First-principles data

When Hf on Si's site near the interface of Si4O5N2 on Si(001) (1.7 Å into the amorphous Si4O5N2 from interface 2, at a site bonded to 1 N + 3 O, Fermi level at the VBM of Si, against hcp Hf and Si) is calculated with HSE06 (remark: one site in one model; a hybrid's energy for a metal is a doubtful reference; not checked against measurements), the ΔEf, charge state 0 is -0.12 eV.